Calculated properties

Formula  Case  Functional  Remark  Initial-state energy relative to the isolated neutral passivated site and gas-phase NH₃ [eV]
a Ge dangling bond (backed by two Ge and one O) near the interface of GeO2 on Ge(001)  0.9 Å into the Ge from interface 1, total charge 0, reaction: Ge-H + NH3 → Ge-NH2 + H2  RPBE  one path at one site in one model; the bonds that change differ from those named; an end point may not be fully relaxed; may include a change elsewhere in the stack; the path dips below its start; not checked against measurements  1.36